Formula & Symmetry & System & Functional & Result \\
\hline
Pd3 Se5 Te1 & P3m1 & same cell size and shape as Pt$_3$TeSe$_5$ & rVV10 & density of states within about 0.2 eV of the Fermi level 0.501 states/eV per atom \\
In1 Mg3 Ni2 Rh2 & Fmmm & biaxially strained by +3% in the (100) plane & optB88-vdW & density of states within about 0.2 eV of the Fermi level 0.324 states/eV per atom; energy relative to the unstrained cell 13.05 meV/atom; mean in-plane stress, positive in tension 4.424 GPa \\
NbTiSi4 & C2/m & - & SG4 & density of states within about 0.2 eV of the Fermi level 0.508 states/eV per atom \\
Pd2CuSn4 & R-3m & +3.6% shear strain between [0001] and [1-100] & WC & density of states within about 0.2 eV of the Fermi level 0.375 states/eV per atom; energy relative to the unstrained cell 3.308 meV/atom; shear stress 1.406 GPa \\
MoS$_3$ (molybdenum trisulphide) & Imma & - & r2SCAN+SOC & density of states within about 0.2 eV of the Fermi level 0.665 states/eV per atom \\
Cu2 Ge2 Nd1 & I4/mmm & - & rMS-RPBEl & density of states within about 0.2 eV of the Fermi level 0.632 states/eV per atom; spin polarisation near the Fermi level 52.78 %; largest spin moment on one atom 2.853 μB \\
MnAu2Ga & Fm-3m & -1.2% uniaxial strain along [110] & BLYP & density of states within about 0.2 eV of the Fermi level 0.424 states/eV per atom; mean Fermi velocity 7.659 10⁵ m/s; spin polarisation near the Fermi level -19.33 %; largest spin moment on one atom 3.973 μB \\
ordered ScSi$_{0.5}$Ge$_{0.5}$ & Amm2 & shear strain of +1.12% between the [010] and [001] directions & PBEsol+SOC & density of states within about 0.2 eV of the Fermi level 0.518 states/eV per atom; mean Fermi velocity 4.331 10⁵ m/s \\
SrMg2CuGa & I4mm & on the lattice of SrMg2AuGa & DFT (r2SCAN) & density of states within about 0.2 eV of the Fermi level 0.659 states/eV per atom; Drude plasma energy (mean over directions) 5.723 eV; Drude plasma energy (in the basal plane) 5.554 eV; Drude plasma energy (along c) 6.047 eV; resistivity times mean free path, ρλ (mean over directions) 10.63 10⁻¹⁶ Ω m²; resistivity times mean free path, ρλ (in the basal plane) 10.28 10⁻¹⁶ Ω m² \\
As1 Ge1 La1 Ru2 & I4mm & - & HISS & density of states within about 0.2 eV of the Fermi level 0.310 states/eV per atom \\
Al5 Ti3 & P4/mmm & - & DFT (PBEsol) & density of states within about 0.2 eV of the Fermi level 0.646 states/eV per atom \\
Cr1 Mn3 Mo2 & R$\bar{3}$m & biaxially strained by +1% in the (0001) plane & WC & density of states within about 0.2 eV of the Fermi level 1.450 states/eV per atom \\
Cr3MnSn2 & P4mm & - & HSE03 & density of states within about 0.2 eV of the Fermi level 0.696 states/eV per atom; shear modulus (Hill average) 89.48 GPa; Young's modulus (Hill average) 232.7 GPa; elastic constant C11 338.3 GPa; elastic constant C12 103.7 GPa; elastic constant C13 139.0 GPa \\
C1 Ga2 Mn2 Y1 & P4/mmm & under uniaxial strain of -3% in the [100] direction, other dimensions fixed & HISS & density of states within about 0.2 eV of the Fermi level 0.291 states/eV per atom; spin polarisation near the Fermi level -7.83 %; largest spin moment on one atom 3.467 μB; energy relative to the unstrained cell 10.51 meV/atom; uniaxial stress, positive in tension -7.291 GPa \\
Mg2Ga & P4/nmm & - & LAK & density of states within about 0.2 eV of the Fermi level 0.320 states/eV per atom \\
Al1 Li2 Pd1 & F$\bar{4}$3m & - & BLYP & density of states within about 0.2 eV of the Fermi level 0.388 states/eV per atom; mean Fermi velocity 8.156 10⁵ m/s; Drude plasma energy (mean over directions) 7.138 eV; resistivity times mean free path, ρλ (mean over directions) 8.626 10⁻¹⁶ Ω m² \\